ωB97X-D3(BJ) run on the transition state of the gas-phase oxidative addition Ir(Me-amd)(CO)2 + CH3CH2I → Ir(Me-amd)(C2H5)I(CO)2, singlet path; Me-amd: N,N'-dimethylacetamidinate finished: breaking carbon–iodine bond distance = 2.53 angstrom, Mayer bond order of the breaking C–I bond = 0.66, forming Ir–C bond length = 2.67 angstrom, Mayer bond order of the forming Ir-C bond = 0.30, forming Ir–I bond length = 2.76 angstrom, Mayer bond order of the forming Ir-I bond = 0.47
ωB97X-D3(BJ) run on TS(Ru(CH₂CHCH₂)₂ + CH₃CH₂I → Ru(CH₂CHCH₂)₂(C₂H₅)I, gas-phase oxidative addition), singlet reaction channel finished: breaking carbon–iodine bond distance = 2.22 angstrom, Mayer bond order of the breaking C–I bond = 0.86, forming Ru–C bond length = 2.24 angstrom, Mayer bond order of the forming Ru-C bond = 0.32, forming Ru–I bond length = 2.71 angstrom, Mayer bond order of the forming Ru-I bond = 0.49